First-principles data

AM05 gives Hf2ZrCo3Ni3Ga3 in No. 44 (remark: doubtful: it includes the strain energy of another functional's geometry) an energy of mixing ΔE_mix (reference states: HfCoNiGa and ZrCoNiGa, both in space group F-43m) of 0.242 meV/atom.